{"compound": "cubic cobalt disilicide (111) on top of cubic iron(110)", "method": "r²SCAN+rVV10", "work of separation W_sep [J/m²]": 3.99, "smallest cross-interface atomic separation [angstrom]": 2.22, "contact potential Vc [eV]": 0.148}
{"compound": "rhombohedral RbNdSe2(10-14) on top of tetragonal lead titanate (100)", "method": "r²SCAN+rVV10", "work of separation W_sep [J/m²]": 0.770, "smallest cross-interface atomic separation [angstrom]": 2.50, "dipole-induced potential shift at the interface [eV]": 0.226}
{"compound": "silver(111)/beryllium aluminate (100) (olivine structure) interface", "method": "r²SCAN+rVV10", "remark": "this method failed a lab check: a work of adhesion's change between two substrates", "work of separation W_sep [J/m²]": 1.14, "work of adhesion (capped at twice the metal surface energy) [J/m²]": 1.14, "equilibrium contact angle [degrees]": 94.5}
{"compound": "cubic gallium phosphide (110) with a tetragonal Si3Ge(112) [diamond structure (110)] overlayer", "method": "r²SCAN+rVV10 with HSE06 band edges", "Ev(Si3Ge) - Ev(GaP) [eV]": 0.671, "Ec(Si3Ge) - Ec(GaP) [eV]": -0.717}
{"compound": "hexagonal magnesium(0001) on top of hexagonal copper scandium oxide (11-20), lattice match 3", "method": "r²SCAN+rVV10", "remark": "this method failed a lab check: work of separation", "work of separation W_sep [J/m²]": 0.931}
{"compound": "NaCa4B3N6", "space_group": "Im-3m", "method": "DD-RSH-CAM", "calculated band gap [eV]": 4.06}
{"compound": "tetragonal tin(100) on top of rhombohedral zinc hexafluorostannate (01-12)", "method": "r²SCAN+rVV10", "smallest cross-interface atomic separation [angstrom]": 2.59, "dipole-induced potential shift at the interface [eV]": -1.61}
{"compound": "hexagonal Nb3S4(10-10) on top of hexagonal Ti2GaC(0001)", "method": "r²SCAN+rVV10", "work of separation W_sep [J/m²]": 3.17, "smallest cross-interface atomic separation [angstrom]": 2.28, "contact potential Vc [eV]": 0.0826}